Simulation summary

MoNi2 in Fd-3m / r2SCAN (remark: doubtful) / phonon-limited resistivity at 300 K 53.2 μΩ cm
AlZr<sub>4</sub>InC<sub>2</sub> (aluminum zirconium indium carbide) in P-6m2, hexagonal, using the MgZr<sub>4</sub>InC<sub>2</sub> cell parameters / r2SCAN / phonon-limited resistivity at 300 K 21.1 μΩ cm
LaGaGe (lanthanum gallium germanide) in P6/mmm, hexagonal / PBEsol / phonon-limited resistivity at 300 K 52.8 μΩ cm
NbZn2Ga in P4/mmm / PBEsol / phonon-limited resistivity at 300 K 6.9 μΩ cm
WMoGeSi3 in P4/mmm / PBEsol / phonon-limited resistivity at 300 K 15.4 μΩ cm
TiCu<sub>2</sub>Ga intermetallic in Fm-3m, cubic / r2SCAN / phonon-limited resistivity at 300 K 18.2 μΩ cm
Nb<sub>4</sub>C<sub>2</sub>PS in P-6m2, hexagonal / r2SCAN / phonon-limited resistivity at 300 K 33.2 μΩ cm
CaAg<sub>2</sub>La intermetallic in Fm-3m, cubic, using the CaMg<sub>2</sub>La cell parameters / r2SCAN / phonon-limited resistivity at 300 K 50.4 μΩ cm
Al4Si in I4/m / r2SCAN / phonon-limited resistivity at 300 K 5.1 μΩ cm
HfW3 in P4/mmm, on the lattice of HfNb3 / PBEsol / phonon-limited resistivity at 300 K 14.3 μΩ cm
Zr<sub>2</sub>C (zirconium carbide) in Fd-3m, cubic, using the Ti<sub>2</sub>C cell parameters / PBEsol / phonon-limited resistivity at 300 K 23.1 μΩ cm
Zr2MoRh in P4/mmm, on the lattice of Zr2MoAg / r2SCAN / phonon-limited resistivity at 300 K 33.8 μΩ cm
AgCu<sub>2</sub>AlS<sub>4</sub> (silver copper aluminum sulfide) in I-42m, tetragonal / r2SCAN / phonon-limited resistivity at 300 K 63.8 μΩ cm
Ca<sub>2</sub>AuCu<sub>3</sub> intermetallic in Cm, monoclinic, using the Ca<sub>2</sub>AuZn<sub>3</sub> cell parameters / r2SCAN / phonon-limited resistivity at 300 K 12.4 μΩ cm
Mo2W7 in P-3m1, on the lattice of Ti2W7 / r2SCAN / phonon-limited resistivity at 300 K 6.0 μΩ cm
HfPtNiCu intermetallic in Pmmm, orthorhombic / r2SCAN / phonon-limited resistivity at 300 K 28.7 μΩ cm
Hf<sub>2</sub>NbSi (hafnium niobium silicide) in P4/mmm, tetragonal, using the Hf<sub>2</sub>NbGa cell parameters / PBEsol / phonon-limited resistivity at 300 K 35.0 μΩ cm
Y2PdAl6 in P-3m1 / r2SCAN / phonon-limited resistivity at 300 K 30.2 μΩ cm
ScPdIn<sub>5</sub> intermetallic in P4/mmm, tetragonal / PBEsol / phonon-limited resistivity at 300 K 16.7 μΩ cm
Cu<sub>5</sub>Si (copper silicide) in P-62m, hexagonal / r2SCAN / phonon-limited resistivity at 300 K 6.9 μΩ cm
BaCo<sub>2</sub>B<sub>2</sub> (barium cobalt boride) in I4/mmm, tetragonal / PBEsol / phonon-limited resistivity at 300 K 23.6 μΩ cm
CaAgYZn intermetallic in P4mm, tetragonal / r2SCAN / phonon-limited resistivity at 300 K 31.6 μΩ cm
TiZrC (titanium zirconium carbide) in R-3m, rhombohedral / PBEsol / phonon-limited resistivity at 300 K 23.6 μΩ cm
BaMgAu<sub>2</sub>Zn<sub>2</sub> intermetallic in P-3m1, trigonal, using the BaMgAu<sub>2</sub>Al<sub>2</sub> cell parameters / PBEsol / phonon-limited resistivity at 300 K 21.1 μΩ cm